First-principles data

The Ti_In–O_i center in cubic In2O3 (q = -1, 6-fold coordinated In site, host In–O bond lengths 2.13–2.23 Å) was studied in r²SCAN (remark: such values missed their lab check), where its initial-state shift in O 1s core-electron binding energy (ΔCEBE) from its perfect-crystal value, for a single atom 0.9 Å from the defect center equals -1.10 eV, its initial-state shift in O 1s core-electron binding energy (ΔCEBE) from its perfect-crystal value, for a single atom 2.0 Å from the defect center equals -0.93 eV, its initial-state O 1s ΔBE referenced to the defect-free host (1 atom, distance to defect center 2.1 Å, algebraic minimum over 2 nonequivalent sites at that distance) equals -0.82 eV, its O 1s BE shift vs. defect-free bulk in the initial-state approximation (single atom 2.1 Å from the defect centre, higher-valued of 2 environments at this distance) equals -0.35 eV, its initial-state shift in O 1s core-electron binding energy (ΔCEBE) from its perfect-crystal value, for a single atom 2.5 Å from the defect center equals -0.41 eV and its initial-state shift in O 1s core-electron binding energy (ΔCEBE) from its perfect-crystal value, for a single atom 3.0 Å from the defect center equals -0.48 eV.
Within B3LYP-D4/C-PCM, intermediate 2 of the aqueous Si(OH)2F-OSi(OH)3 + HF reaction (Si-O bond breaking, cluster model of SiO2) (2 further explicit waters, etchant at 1 mol/L, associative path; at this point: adduct) is found to have a Si-O bond distance (bond to the leaving group) of 1.896 Å.
Within ωB97M-V/SMD//B3LYP-D4, the aqueous cleavage of the Si-N bond of SiH(OH)2-NHSiH3 (a cluster model of silicon nitride) by HF with H3PO4 (3 further explicit waters, etchant at 1 mol/L, its parts already together, associative path) (remark: this method missed its lab check; ωB97M-V's Si-N barriers are far below those from measured etch rates) is found to have a ΔE‡_elec(gas) contribution to ΔG‡ (25 °C) of -83.4 kJ/mol, an implicit solvation term in ΔG‡ (25 °C) of 49.3 kJ/mol, a zero-point energy contribution to the Gibbs free energy of activation at 25 °C of 14.4 kJ/mol, a thermal enthalpy term in the activation free energy at 25 °C of -4.2 kJ/mol and an entropy correction (-TΔS) to the Gibbs activation energy at 25 °C of 63.2 kJ/mol.
Within r²SCAN, the recoil ejection of Mo from the surface of S-modified Mo(100) (2.5 S nm⁻² added to the bare surface) (outward kick perpendicular to the surface on the Mo atom (9 Mo-Mo plus 1 Mo-S surface bonds, 0.98 Å below the top atom), 0.79 nm² supercell at 0 K) is found to have a mean d_Mo-Mo to the surface prior to the kick of 2.93 Å, a Mo–S bond length to the surface before the recoil of 2.54 Å, a QTAIM charge of the kicked Mo atom prior to the kick of 0.11 e, a mean Bader charge on the bonded Mo neighbors before the kick of 0.09 e and a mean Bader charge on the bonded S neighbors before the kick of -1.01 e.
Within r2SCAN+rVV10, the band of the C-C stretch of CH3 bonded to C (mixed with the N-C stretch of CH2 bonded to C and N; Si-N stretch of N bonded to two C and Si; the lower in wavenumber of 2 such; one mode per cell) at the reacting site after the step Si-H* + Hf(NEtMe)4 → Si-NEtMe* + HfH(NEtMe)3 on 2×1-reconstructed (100) face of silicon with one hydrogen atom chemisorbed on every dimer atom (in-plane cell area of 1.2 nm²) (remark: the product may have lower forms) is found to have an average interatomic distance in the bonds that stretch of 1.521 Å, a Cartesian harmonic force constant k coupling the two atoms along their bond of 18.2 eV/Å² and a contribution of the assigned motion to the band of 32 %.
Within RPBE//rev-vdW-DF2, the reaction Ir(cod)(Cp)* → Ir(cyclo[CCH2CH2CHCHCH2CH2CH])(Cp)* + H* on Ir(211) precovered with 5.5 H per nm² (1.82 nm² cell, cod: 1,5-cyclooctadiene) (remark: the barrier may be far too high, as the path may not begin at the reactant's lowest pose) is found to have a saddle-point energy with respect to the gaseous reactant of 1.06 eV and a ΔETS relative to the clean surface (gas-phase reference for both) of 1.20 eV.
Within PBE0-D3(BJ)/SMD//B3LYP-D4, the aqueous cleavage of the Si-Si bond of Si(OH)3-SiH2PH2 (a cluster model of phosphorus-doped silicon) by OH⁻ (with 3 extra explicit water molecules and 1 M etchant, via an associative route) (remark: this method missed its lab check; the change with temperature is unreliable) is found to have a log10 k (Eyring, per bond, k in s⁻¹, 80 °C, 1 M etchant) of 3.8.
An ordered monolayer of the carboxylic acid C13H26O2 (R-COOH → RCOO* + H*, R = dodecyl, H* on a surface anion) on pristine (100) face of MgO (2-molecule cell, 4.55 molecules/nm²) was studied in rev-vdW-DF2 (remark: this kind of calculation missed its lab check; such changes were mostly too negative), where its work function change upon coating (vacuum level shift, no band bending) equals 0.77 eV.
a Ga vacancy near the interface of pseudomorphic Al0.25Ga0.75N on GaN(0001) (4.2 Å into the Al0.25Ga0.75N from interface 1, the Ga face, (0001), of GaN against Al0.25Ga0.75N, at a site bonded to 4 N) was studied in TASK (remark: one site in one model; the same calculation in HSE06 missed its lab check), where its effective electron correlation energy, U_eff, of the defect in charge state -1 equals 0.38 eV and its effective electron correlation energy, U_eff, of the defect in charge state -2 equals 0.41 eV.
The N_O–N_O center in HfO2 [Pca2_1] (charge -1, spin 1/2, on the O site with 3 Hf at a mean 2.10 Å and the O site with 4 Hf at a mean 2.18 Å, about C1 symmetry, nucleus: Hf with 2 N at 2.10 to 2.15 Å and 5 O at 2.12 to 2.21 Å, 2.1 Å from the atom with the most spin) was studied in HSE (remark: this charge is never the stable one; the electron may be partly the host's own; the isotropic part lacks core polarization), where its smallest-magnitude principal value of the ¹⁷⁷Hf hyperfine tensor equals -29.1 MHz, its ¹⁷⁷Hf principal hyperfine coupling constant (middle by magnitude) equals -29.4 MHz and its ¹⁷⁷Hf HFC principal value Aii (greatest in magnitude) equals -30.4 MHz.
The Zr_C defect in C [Fd-3m] (total spin moment of 1 μB in the +1 charge state and 0 μB in the 0 charge state) was studied in HSE (remark: such values missed their lab check), where its 0 K emission peak width (FWHM) for capture of a CBM electron by the +1 charge state equals 0.27 eV.
Within r²SCAN, Co on Al's site in InAl3P4 [P-43m] (an ordered alloy) (remark: this charge state isn't settled) is found to have a Co–P nearest-neighbour bond length for charge 0 of 2.26 Å and a displacement of Co from the lattice site in charge state 0 of 0.00 Å.
Within r²SCAN, Nb on Zr's site next to a vacancy of O in monoclinic ZrO2 [P21/c] (in its lowest form at each charge) (remark: not checked against measurements) is found to have a relaxation volume in charge state 0 of -3.5 Å^3.
The reaction Sn-O-H* + SiH3(NiPr2) → Sn-O-SiH3* + HNiPr2 (next cycle's ligand exchange; following O-H* + SnCl4 → O-SnCl3* + HCl and then O-SnCl3* + H2O → O-SnCl2(OH)* + HCl and then O-SnCl2(OH)* + H2O → O-SnCl(OH)2* + HCl and then O-SnCl(OH)2* + H2O → O-Sn(OH)3* + HCl; the grafted Sn is bonded to one O and one OH of the surface) on α-cristobalite SiO2(101) surface with 4.9 single silanol groups/nm² (in-plane supercell area of 1.63 nm²) was studied in r2SCAN+rVV10 (remark: this method missed its lab check on barriers; a barrierless path may exist; other bonds change too; the starting surface has a lower form), where its reverse barrier height measured from the adsorbed product state equals 1.35 eV and its overall barrier for reaction and desorption, taken as the largest uphill energy difference from any earlier to any later state equals 0.87 eV.
The reaction PH2C(CH3)3(g) → PHC(CH3)3* + H* (dissociative adsorption; PHC(CH3)3 goes to the Ga atom and H to the As atom) at the two atoms of one dimer (bare Ga and bare As) on clean GaAs(001)-c(4×4)α surface (central dimer of the block, 1.28 nm² surface cell) was studied in transition-state theory on HSE06-D3(BJ)//r2SCAN+rVV10 (remark: r2SCAN+rVV10 missed its lab check on barriers), where its log10(k/s⁻¹) from the adsorbed state at 400 °C equals 1.8, its log10(k/s⁻¹) from the adsorbed state at 550 °C equals 3.9 and its log10(k/s⁻¹) from the adsorbed state at 700 °C equals 5.3.
Within ωB97M-V//r2SCAN+rVV10, the reaction Ba* + 2 F* + PMe3(g) → Ba vacancy + BaF2(PMe3)(g) at a top Ba atom (originally bonded to 7 F) on BaF2 surface with (111) orientation (surface area of 1.48 nm² per cell) (remark: not checked against measurements) is found to have a ΔE_overall per atom removed of 5.58 eV.
Within TASK, an As vacancy with added H near the interface of Al2O3 on GaAs(001) terminated by arsenic (d = 0.7 Å into GaAs, interface 1: upper As-term. GaAs(001)/Al2O3) (remark: one site in one model; one charge is only metastable; its depth differs with its charge; the same calculation in HSE06 missed its lab check) is found to have a Fermi level position above the GaAs VBM where the stable charge state changes between +2 and 0 of -0.58 eV and a Fermi level position above the GaAs VBM where the stable charge state changes between +1 and 0 of -1.47 eV.
Within harmonic transition-state theory on r2SCAN+rVV10//rev-vdW-DF2, the reaction CuCl* → Cu* + Cl* on Al/Cu-terminated η2-CuAl(001) (axes b < c < a) (remark: the same calculation in rev-vdW-DF2 missed its lab check on barriers) is found to have a log10(kf/s⁻¹) at 200 °C of 6.1, a log10(kf/s⁻¹) at 300 °C of 7.3, a log10(kf/s⁻¹) at 400 °C of 8.0, a log10 of the backward rate constant in site⁻¹ s⁻¹ at 300 °C and unit coverages of 10.6 and a common logarithm of the reaction probability per molecule striking the surface from the gas at 300 °C of 0.0.
Within r2SCAN on r2SCAN+rVV10 geometries, an O atom (in C10H14CuO4; bonded to C, and to Cu of the surface; one of 2 alike) of the adsorbed product of the step Cu(acac)2 → Cu(acac)* + acac* on clean Cu(111) (adsorbed at a surface density of 1.14 × 10¹⁴ per cm²) (remark: the product may have lower forms) is found to have an atoms-in-molecules (AIM) charge on O in the ground state of -1.21 e, a final-state Bader charge of O, including the core-hole charge of -0.76 e and a Bader electrons gained by the adsorbate upon core-hole creation (overestimates the charge transfer) of 0.62.
SiH3CH3* → SiH2CH3* + H* on Cl-precovered, Si-terminated tetragonal WSi2(112) (8.0 Cl/nm²) (in-plane cell area 1.24 nm²) was studied in harmonic transition-state theory on optB88-vdW//rev-vdW-DF2 (remark: the same calculation in rev-vdW-DF2 missed its lab check on clean surfaces' barriers; the surface itself rearranges; the layer rearranges into a lower form than its reference; the layer has a lower arrangement that the search missed; counts from the reactant's rearranged layer; the top may be too high, as its layer is in a higher form than the reactant's; may include a further rebuilding of the surface), where its log10(kf/s⁻¹) at 200 °C equals -8.8, its log10(kf/s⁻¹) at 300 °C equals -5.3 and its log10(kf/s⁻¹) at 400 °C equals -2.9.
Within r²SCAN, the As_S defect in Zn4SeS3 [P-43m] (alloy with ordered site occupancies) is found to have an As–Zn nearest-neighbour bond length for charge 0 of 2.37 Å and a displacement of As from the lattice site in charge state 0 of 0.06 Å.
Within r2SCAN on r2SCAN+rVV10 geometries, one N2 molecule in La2Si2O7 glass (at the minimum-energy site of one simulation cell, centre 2.37 Å from the closest atom of the guest-free glass, closest contact N···O = 2.40 Å) (remark: not checked against measurements; a learned potential made the glass) is found to have an E_sol (vs. free gas, < 0 if bound) of 0.84 eV.
An O atom (bonded to 3 Zr at 2.06 to 2.15 Å; 2.4 Å from the defect's centre; 1.2 Å into the amorphous ZrO2 from the interface) at an O vacancy (charge 0; 0.9 Å into the amorphous Al2O3 from the interface) in a stack of amorphous Al2O3 capped with amorphous ZrO2 was studied in PBEsol ΔSCF on HSE06 geometries (remark: atoms' shifts narrowly missed their lab check; one small model of the interface; includes a wider rearrangement of the stack), where its O 1s XPS peak shift toward higher binding energy from the average position inside the amorphous ZrO2 before the defect is introduced equals 0.01 eV, its initial-state contribution to the O 1s core-level shift relative to the mean line position inside defect-free amorphous ZrO2 equals 0.00 eV and its total minus initial-state O 1s BE shift, both measured from the mean line inside the amorphous ZrO2 with the defect absent equals 0.01 eV.
α-Ga2O3:Ce (R-3c) with Ce_Ga on 6.25% of Ga sites, 2.6×10²¹ cm⁻³ (neutral dopants arranged periodically, fixed undoped r2SCAN cell, without spin-orbit interaction) was studied in TASK on r2SCAN geometries (remark: the same calculation in HSE06 missed its lab check; dopant states pin the Fermi level, so the carrier count is an estimate), where its cc component of the optical mass tensor for undoped host bands rigidly filled to the same electron density equals 0.320 m0 and its optical effective mass for E ⊥ c (pure host, rigid bands, equal electron count) equals 0.309 m0.